First-principles data

crystal  case  method  remark  result
Al/Sc co-doped HfO2 (3.12/3.12 cat.%, antipolar o-phase, Pbca) with 1.56% of its O sites vacant for charge balance  fully relaxed Hf30AlScO63 supercell, one special quasi-random structure  r2SCAN+rVV10  -  V per cation 32.66 Å³
surface reaction AlH3F* + TiF3* → TiHF3* + AlH2F* on the Al-terminated γ-TiAl(110) surface  -  r2SCAN+rVV10//rev-vdW-DF2  this method puts whole depositions too far uphill; a bond is so stretched that an adsorbate may be little more than its pieces; the energy of spin polarization is rev-vdW-DF2's; the slab's lower magnetic state isn't used  reaction energy E_rxn, non-interacting separate adsorbates -0.30 eV
non-crystalline Si3N4 with 4.3 surface NH2 and 4.3 surface NH per square nanometer  reaction Mo(CO)6 → MoC6O6(NH2)* (in which the surface's Si-N bond parts, with what it took from the surface in brackets) at a full inhibitor layer of HCOOH (bound by HCOOH + NH2* → CHO2* + NH3; 4.3 per nm²), less one molecule per cell,, 1.16 nm² supercell, gas pressure 10 Pa  transition-state theory on HSE06-D3(BJ)//r2SCAN+rVV10  not checked against measurements; an unconfirmed saddle; its edge-sharing tetrahedra may be unusually reactive; one patch of a glass that a learned potential made; the slab has a lower form; with estimated vibrations  log10 of the first-order rate constant for reaction of the adsorbed species, in s⁻¹, at 250 °C -1.3
pristine Mo(110)  C atom (in C5H5; bonded to H and 2 C, and to 2 Mo of the surface; one of 4 alike) of the adsorbed product of the step RuCp2 → Ru(C5H5)* + C5H5*, areal coverage of 0.89 per square nanometer  r2SCAN on r2SCAN+rVV10 geometries  the product may have lower forms  C Bader charge (ground state) -0.29 e; final-state Bader charge of C, including the core-hole charge -1.21 e; adsorbate's uptake of Bader electrons in response to core ionisation (overstates the charge transfer) 0.85; max–min spread in initial-state C 1s chemical shifts among like atoms 0.24 eV